Compound  Symmetry  Functional  Shear modulus [GPa]  Young's modulus [GPa]  lab value
Y2Pd5Ga5  Pmmm  r2SCAN meta-GGA  49  129  -
Ni3Si  I4/mmm  r2SCAN meta-GGA  86  230  Ni3Si (Pm-3m): Young's modulus = 139.3 GPa
SrCo12O19  P63/mmc  r2SCAN meta-GGA  104  271  -
Al24TiB7N32  P1  r2SCAN meta-GGA  122  305  -
Co4Ga3Ge  R-3m  r2SCAN meta-GGA  82  215  -
Hf3Ni7Si4  C2/m  r2SCAN meta-GGA  98  252  -
In36TcTe17Se18  P3m1  r²SCAN+rVV10  15  37  -
ordered Hf0.5Ti2.5N2  C2/m  r²SCAN+rVV10  128  322  -
NiPdSi2  Pmc21  r2SCAN meta-GGA  77  201  -
In32GeP31  P-43m  r²SCAN+rVV10  29  75  -
Sc10In3Te3  P-62m  r2SCAN meta-GGA  47  116  -
Fe5Al2Si  I4/mmm  r2SCAN meta-GGA  67  174  -
C2H4O2N2  P21/c  r²SCAN+rVV10  7  20  -
In2Bi  P63/mmc  DFT-LDA  10  29  -
Sc3MgAg4  R-3m  r2SCAN meta-GGA  37  97  -
Ta4Tc  I4/m  r2SCAN meta-GGA  85  227  -
LiVSi2O6  C2/c  r²SCAN+U  73  185  -
GdHBrF  R-3m  r²SCAN+rVV10  24  60  -
Zr2O  P-31m  r2SCAN meta-GGA  94  239  -
Bi2Nb3S6  P63/mcm  r²SCAN+rVV10  27  72  -
CaY3Ti4O12  Pm  r2SCAN meta-GGA  88  229  -
Rh4Si5  P21/m  r2SCAN meta-GGA  102  261  -
CoTi7V16O32  I-42m  r²SCAN+U  63  170  -
NiAl2O4  Imma  r²SCAN+U+rVV10  119  305  -